Calculated properties

r2SCAN meta-GGA predicts that a trivalent silicon defect (neighbors: 2 Ge + 1 O) near the interface of Si-lattice-matched strained Si₀.₇₅Ge₀.₂₅(001) with a HfO₂-on-SiO₂ dielectric (0.4 Å into the Si0.75Ge0.25 from interface 4, the lower (001) face of Si0.75Ge0.25 against SiO2, total charge -1, reaction: Si-H → H in one of that atom's back bonds) (remark: one path at one site in one model; the same calculation in HSE06 missed its lab check) has an energy of the transition state relative to the neutral passivated site alone and an electron at the conduction edge of Si0.75Ge0.25 of 2.28 eV.